Within r2SCAN+rVV10, an orthorhombic (Pca2_1) ZrO2(001) ferroelectric capacitor with Pt(110) electrodes at zero bias (8 cation planes thick, fcc Pt strained to fit the film, abrupt single-domain model, polarization counted from cubic fluorite, polarized from bottom to top, with one O moved from the film's outermost layer into the electrode at the top interface, one per 80 Å², neutral cell, planes counted from the interface that the polarization points away from) (remark: not checked against measurements; the electrode is strained by up to 5.3%; an electrode reconstructed; the defect may be spread over several sites) is found to have a defect-induced band shift relative to the Fermi level in cation plane 1 of 0.01 eV, a defect-induced band shift relative to the Fermi level in cation plane 2 of 0.01 eV, a defect-induced band shift relative to the Fermi level in cation plane 3 of 0.01 eV, a defect-induced band shift relative to the Fermi level in cation plane 4 of 0.01 eV, a defect-induced band shift relative to the Fermi level in cation plane 5 of 0.01 eV and a defect-induced band shift relative to the Fermi level in cation plane 6 of -0.01 eV.